Calculations on the neutral Si vacancy (site 5 of 8) in Ge3Si4 in Cm, No. 8 (42-atom supercell, Si-rich conditions) with DFT (LDA) yield a formation energy E_f of 3.3 eV. Calculations on a neutral S-on-Te antisite defect (site 1 of 3) in a sheet of BiSb3S3Te3 (20-atom supercell, referenced to the pure elements) with LAK (remark: doubtful: it includes the strain energy of another functional's geometry) yield a formation energy E_f of -0.4 eV. With revPBE, we obtain for a neutral O vacancy (site 1 of 6) in CdZn2O3 in P3m1 (36-atom cell, from the pure elements) (remark: doubtful: it includes the strain energy of another functional's geometry) a formation energy E_f of 1.7 eV. With PET-OMAD-S (machine-learned potential), we obtain for the neutral Sb vacancy (site 1 of 2) in SnGeSb2Te5 in Cm, No. 8 (36-atom supercell, referenced to the pure elements) a formation energy E_f of 0.7 eV. With DFT (PBEsol), we obtain for the neutral Nb vacancy (5-fold site) in Nb3Zr2SiCN3 in Cm, No. 8 (30-atom supercell, referenced to the pure elements) a formation energy E_f of 1.7 eV. Calculations on a neutral O vacancy (site 2 of 3) in HfTi3O8 in C222 (36-atom cell, from the pure elements) with DFT (PBEsol) yield a formation energy E_f of 5.1 eV. With DFT (PBE), we obtain for a neutral Ta interstitial in M'-YTaO4 in P2/c (24-atom cell, from the pure elements) a formation energy E_f of 4.6 eV. Calculations on the neutral Co vacancy in L10 PtCo (32-atom supercell, Co-rich conditions) with DFT (PBEsol) yield a formation energy E_f of 1.4 eV. Calculations on the neutral B interstitial in Ti2Ni in Fm-3m, No. 225 (24-atom supercell, Ni-rich conditions) with DFT (PBEsol) yield a formation energy E_f of -1.0 eV. Calculations on a neutral Co-on-Nb antisite defect in cubic Laves phase Co2Nb (24-atom supercell, Nb-rich conditions) with PET-OMat-S (machine-learned potential) yield a formation energy E_f of 0.8 eV. With DFT (LDA), we obtain for the neutral Si vacancy (site 3 of 7) in GeSi7 in Pm, No. 6 (32-atom supercell, Ge-rich conditions) (remark: doubtful: it includes the strain energy of another functional's geometry) a formation energy E_f of 3.7 eV. Calculations on a neutral Si-on-W antisite defect in MoW2Si6 in Fmmm, No. 69 (27-atom supercell, referenced to the pure elements) with PET-OMAD-S (machine-learned potential) yield a formation energy E_f of 4.1 eV. Calculations on a neutral C vacancy (next to 4 V and 2 Zr) in ZrVC2 in P4/mmm (under +1.5% of biaxial strain in the (001) plane, 32-atom cell, from the pure elements) with DFT (PBE) (remark: doubtful: it includes the strain energy of another functional's geometry) yield a formation energy E_f of -1.5 eV. Calculations on a neutral Si vacancy (next to 4 Si) in SnSi3 in R-3m (32-atom cell, Sn-rich) with WC (remark: doubtful: it includes the strain energy of another functional's geometry) yield a formation energy E_f of 3.2 eV. With DFT (PBE), we obtain for a neutral Sb-on-In antisite in CuAu-ordered InGaSb2 in P-4m2 (32-atom cell, from the pure elements) a formation energy E_f of 1.3 eV. With DFT (LDA), we obtain for the neutral Se vacancy in Pb4S2SeTe in P-1, No. 2 (32-atom supercell, referenced to the pure elements) (remark: doubtful) a formation energy E_f of 2.2 eV. With SevenNet-l3i5 (machine-learned potential), we obtain for the neutral H interstitial in HfSiC2 in P6_3mc, No. 186 (32-atom supercell, +0.8% in-plane biaxial strain, (0001)-oriented in the ordered crystal's frame, pure-element reservoirs) a formation energy E_f of -0.6 eV. Calculations on the neutral H interstitial in SnHfGe2O8 in I-4, No. 82 (24-atom supercell, referenced to the pure elements) with revPBE yield a formation energy E_f of 1.1 eV. With DFT (LDA), we obtain for the neutral In vacancy (site 4 of 5) in In5PAs4 in Cm, No. 8 (30-atom supercell, referenced to the pure elements) (remark: doubtful: it includes the strain energy of another functional's geometry) a formation energy E_f of 3.7 eV. With DFT (PBEsol), we obtain for the neutral O vacancy in alpha-cristobalite silica (24-atom supercell, Si-rich conditions) a formation energy E_f of 0.9 eV. With BLYP, we obtain for a neutral Te vacancy (next to 3 Ge) in a sheet of GeSb2Te4 (28-atom cell, from the pure elements) (remark: doubtful: it includes the strain energy of another functional's geometry) a formation energy E_f of 1.7 eV. Calculations on the neutral Ba vacancy in Ni2BaP4 in I4/mmm, No. 139 (28-atom supercell, referenced to the pure elements) with DFT (PBE) (remark: doubtful: it includes the strain energy of another functional's geometry) yield a formation energy E_f of 3.9 eV. With MACE-MPA-0 (machine-learned potential), we obtain for the neutral H interstitial in wurtzite gallium phosphide (36-atom supercell, Ga-rich conditions) a formation energy E_f of 1.2 eV. Calculations on the neutral Mo vacancy in MoW2TaN4 in P3m1, No. 156 (32-atom supercell, referenced to the pure elements) with PET-OMat-S (machine-learned potential) yield a formation energy E_f of 1.4 eV.